structurally distorted (100)-oriented cubic TaN with a bare surface, surface Ta atom (bonded to 5 N, and to O and C of the adsorbate; 0.6 Å below the adsorbate-free surface's top heavy atom; one of 2 alike) beside intact adsorbed W(CO)6, surface coverage 0.65 nm⁻² | PBEsol ΔSCF on r2SCAN+rVV10 geometries (remark: its lab check passed, but had no case like this; the thin slab distorts; the surface is metastable, as it has a lower form; a lower magnetic state wasn't used; the slab is probably too thin, so it may be 0.4 eV off) | Ta 4f7/2 CLS relative to the substrate component: 0.04 eV